{"formula": "ordered In0.75Ga0.25P0.375As0.625", "sg": "P1", "xc": "HSE06 hybrid DFT", "calculated largest energy gap near the Fermi level [eV]": 0.816, "calculated energy separation between the highest filled and lowest empty states [eV]": 0.816}
{"formula": "ReO2F3 (rhenium dioxide trifluoride)", "sg": "P21/c", "case": "N dopant on an O site (site 2 of 2), sublattice concentration 1/16", "xc": "r2SCAN meta-GGA", "calculated largest energy gap near the Fermi level [eV]": 1.947, "calculated energy separation between the highest filled and lowest empty states [eV]": 1.741}
{"formula": "wurtz-kesterite copper zinc silicon sulfide", "case": "Ge dopant on a Si site, sublattice concentration 1/4", "xc": "HISS", "calculated largest energy gap near the Fermi level [eV]": 3.155, "calculated energy separation between the highest filled and lowest empty states [eV]": 3.155, "experimental value": "undoped Cu2ZnSiS4 (β): optical gap = 3.2 eV (powder, approximate, edge from α/β mixture, diffuse reflectance)"}
{"formula": "Ag2SbBS4", "sg": "Pmn21", "case": "neutral Sb vacancy defect, supercell size: 32 atoms", "xc": "HSE06 hybrid DFT", "calculated largest energy gap near the Fermi level [eV]": 1.577, "calculated energy separation between the highest filled and lowest empty states [eV]": 0.000}